Calculated properties

crystal  space group  system  method  result
HfZrO4  No. 7  F(O)–Y(Zr), ordered alloy phase  r²SCAN  binding energy Eb for (F(O)–Y(Zr))• formed from F(O)• + Y(Zr)× (> 0 is attractive) 0.28 eV; binding energy Eb for (F(O)–Y(Zr))× formed from F(O)• + Y(Zr)′ (> 0 is attractive) 0.39 eV; binding energy Eb for (F(O)–Y(Zr))′′ formed from F(O)′ + Y(Zr)′ (> 0 is attractive) 0.15 eV
diamond-cubic C  -  H hopping between interstitial positions, charge state -1  HSE06  Em (3D) 2.48 eV